Simulation summary

Li<sub>2</sub>GeMoO<sub>6</sub> (R-3) | PBEsol | elastic constant C13 108.6 GPa | elastic constant C33 292.4 GPa | elastic constant C44 112.8 GPa | Poisson's ratio (Hill average) 0.228 | longitudinal speed of sound in a polycrystal 7.927 km/s | transverse speed of sound in a polycrystal 4.707 km/s
Al<sub>2</sub>TeSe (R3m) | PBE+D4 | elastic constant C13 11.43 GPa | elastic constant C33 35.08 GPa | elastic constant C44 9.47 GPa | Poisson's ratio (Hill average) 0.251
platinum ditelluride (P-3m1) | PBE+D3(BJ) | elastic constant C13 47.29 GPa | elastic constant C33 79.35 GPa | elastic constant C44 45.27 GPa | Poisson's ratio (Hill average) 0.262 | longitudinal speed of sound in a polycrystal 3.532 km/s | transverse speed of sound in a polycrystal 2.005 km/s
WZ aluminum arsenide | PBEsol | elastic constant C13 36.52 GPa | elastic constant C33 146.8 GPa | elastic constant C44 30.96 GPa | Poisson's ratio (Hill average) 0.277 | Vickers hardness (empirical estimate) 5.738 GPa | longitudinal speed of sound in a polycrystal 5.772 km/s; vs experiment: AlAs (F-43m): longitudinal speed of sound = 5.7 km/s (approximate, derived from GaAs/AlAs superlattice line frequencies with elastic model, along growth axis, Raman folded acoustic phonons); AlAs (sphalerite, F-43m): microindentation hardness = 500 kgf/mm²; AlAs (zincblende, F-43m): Poisson's ratio = 0.26
Mg<sub>3</sub>CdZn<sub>2</sub>S<sub>6</sub> (P3m1) | PBE | elastic constant C13 37.64 GPa | elastic constant C33 105.8 GPa | elastic constant C44 18.15 GPa | Poisson's ratio (Hill average) 0.335 | longitudinal speed of sound in a polycrystal 5.316 km/s | transverse speed of sound in a polycrystal 2.650 km/s
Ag<sub>2</sub>AlGaS<sub>4</sub> (I-4) | PBE | elastic constant C13 53.14 GPa | elastic constant C33 76.08 GPa | elastic constant C44 26.14 GPa
ZrMoN<sub>2</sub> (P4/mmm) | PBEsol | elastic constant C13 134.4 GPa | elastic constant C33 625.2 GPa | elastic constant C44 90.54 GPa | Poisson's ratio (Hill average) 0.318 | longitudinal speed of sound in a polycrystal 7.586 km/s | transverse speed of sound in a polycrystal 3.920 km/s
Ga2CS (R3m) | PBEsol | elastic constant C13 39.99 GPa | elastic constant C33 157.7 GPa | elastic constant C44 35.75 GPa
CsMgBi (P4/nmm) | r2SCAN | elastic constant C13 9.69 GPa | elastic constant C33 22.90 GPa | elastic constant C44 6.27 GPa | Poisson's ratio (Hill average) 0.242 | longitudinal speed of sound in a polycrystal 2.447 km/s | transverse speed of sound in a polycrystal 1.427 km/s
MgZnGe<sub>2</sub>O<sub>6</sub> (R3) | r²SCAN+rVV10 | elastic constant C13 97.86 GPa | elastic constant C33 300.5 GPa | elastic constant C44 65.35 GPa | Poisson's ratio (Hill average) 0.298 | longitudinal speed of sound in a polycrystal 7.481 km/s | transverse speed of sound in a polycrystal 4.014 km/s
SnCdS<sub>2</sub> (P4/mmm) | PBEsol | elastic constant C13 32.46 GPa | elastic constant C33 146.0 GPa | elastic constant C44 21.53 GPa | Poisson's ratio (Hill average) 0.308 | longitudinal speed of sound in a polycrystal 4.430 km/s | transverse speed of sound in a polycrystal 2.332 km/s
copper gallium sulfide (R-3m) | LDA | elastic constant C13 73.49 GPa | elastic constant C33 173.2 GPa | elastic constant C44 47.66 GPa | Poisson's ratio (Hill average) 0.297 | longitudinal speed of sound in a polycrystal 5.679 km/s | transverse speed of sound in a polycrystal 3.049 km/s
Ca3O2Se (P-3m1) | PBEsol | elastic constant C13 48.77 GPa | elastic constant C33 154.1 GPa | elastic constant C44 61.79 GPa | Poisson's ratio (Hill average) 0.237 | longitudinal speed of sound in a polycrystal 6.414 km/s | transverse speed of sound in a polycrystal 3.767 km/s
Ba<sub>2</sub>TiRuO<sub>6</sub> (P4/mmm) | rVV10 | elastic constant C13 103.0 GPa | elastic constant C33 289.7 GPa | elastic constant C44 102.0 GPa | Poisson's ratio (Hill average) 0.255 | longitudinal speed of sound in a polycrystal 6.637 km/s | transverse speed of sound in a polycrystal 3.804 km/s
NiCuAl2 (P4/mmm) | PBEsol | elastic constant C13 134.6 GPa | elastic constant C33 194.2 GPa | elastic constant C44 119.1 GPa | Poisson's ratio (Hill average) 0.308 | longitudinal speed of sound in a polycrystal 6.396 km/s | transverse speed of sound in a polycrystal 3.369 km/s
B<sub>2</sub>NP (P3m1) | PBE | elastic constant C13 55.28 GPa | elastic constant C33 643.7 GPa | elastic constant C44 166.6 GPa
In4Se3S (P3m1) | r²SCAN+D3(BJ) | elastic constant C13 11.67 GPa | elastic constant C33 33.67 GPa | elastic constant C44 8.84 GPa
InGaS<sub>2</sub> (R3m) | optB88-vdW | elastic constant C13 12.81 GPa | elastic constant C33 37.24 GPa | elastic constant C44 10.22 GPa
SiSn (P63mc) | r2SCAN | elastic constant C13 24.31 GPa | elastic constant C33 145.1 GPa | elastic constant C44 34.03 GPa | Poisson's ratio (Hill average) 0.226 | Vickers hardness (empirical estimate) 6.398 GPa | longitudinal speed of sound in a polycrystal 5.167 km/s
In2GaAl2P5 (R3m) | PBEsol | elastic constant C13 42.31 GPa | elastic constant C33 149.9 GPa | elastic constant C44 34.89 GPa | Poisson's ratio (Hill average) 0.279 | Vickers hardness (empirical estimate) 6.032 GPa | longitudinal speed of sound in a polycrystal 5.866 km/s
Al4P3As (I-42m) | LDA | elastic constant C13 63.43 GPa | elastic constant C33 127.9 GPa | elastic constant C44 61.74 GPa | Poisson's ratio (Hill average) 0.264 | Vickers hardness (empirical estimate) 7.193 GPa | longitudinal speed of sound in a polycrystal 7.302 km/s
GeSc<sub>4</sub>Te<sub>7</sub> (P-3m1) | rVV10 | elastic constant C13 17.16 GPa | elastic constant C33 49.45 GPa | elastic constant C44 13.94 GPa | Poisson's ratio (Hill average) 0.258
Al<sub>3</sub>As<sub>2</sub>Sb (P3m1) | PBEsol | elastic constant C13 34.50 GPa | elastic constant C33 126.9 GPa | elastic constant C44 30.39 GPa | Poisson's ratio (Hill average) 0.271 | Vickers hardness (empirical estimate) 5.256 GPa | longitudinal speed of sound in a polycrystal 5.322 km/s
NaAgClBr (R3m) | PBE+D3 | elastic constant C13 25.04 GPa | elastic constant C33 39.95 GPa | elastic constant C44 10.15 GPa